VCr₂C(130) surface (space group Cmcm, orthorhombic), spin polarization neglected; r2SCAN meta-GGA; WF: 4.67 eV